Formula, Space group, Method, Result
NiPdV2Si2, #160, DFT (PBEsol), density 6.152 g/cm³; mean distance to the nearest neighbour 2.361 Å; lattice constant a 3.844 Å; lattice constant c 20.45 Å; mean distance from the Pd site to its 8 nearest neighbours 2.487 Å
AlCu2Sb, #31, MACE-MPA-0 (machine-learned potential), volume 17 Å³/atom